formula	space group	case	functional	work function [eV]
tetragonal Zr2TiNi	P4mm	(110) facet, 4.4 Å thin film	LDA	4.07